Computed values

Within PBEsol+D3, In₂Al₂NAs₃ (space group Cmmm, No. 65) (remark: doubtful: it includes the strain energy of another functional's geometry) is found to have a heat of formation of 0.08 eV/atom.
Within rMS-RPBEl, Hg₅SnSe₄Te₂ (space group Pmm2, No. 25) (remark: doubtful: it includes the strain energy of another functional's geometry) is found to have a heat of formation of 0.09 eV/atom.